We ran GGA-PBEsol on the (11-20) surface of Mn3Co3Si2 [R3m] (3.9 Å film) (remark: doubtful: the cells may be in different spin or electronic states, so their differences needn't come from the stated change) and found that its E_vac − EF is 4.40 eV.